Simulation summary

harmonic transition-state theory on rev-vdW-DF2 gives the reaction AlH3(N(CH3)3)* → AlH3* + N(CH3)3* on Al/Ni-terminated NiAl(110) precovered with 1.8 (Cp) per nm² (surface cell area 1.64 nm²) (remark: this method missed its lab check on clean surfaces' barriers; only an estimate, as no saddle converged; may be too fast, as any rise to the separated fragments isn't counted) a log10(kf/s⁻¹) at 200 °C of 5.4, a log10(kf/s⁻¹) at 300 °C of 6.9, a log10(kf/s⁻¹) at 400 °C of 8.0 and a decadic logarithm of the reactive sticking coefficient at 300 °C in the absence of blocking by the layer of 0.0.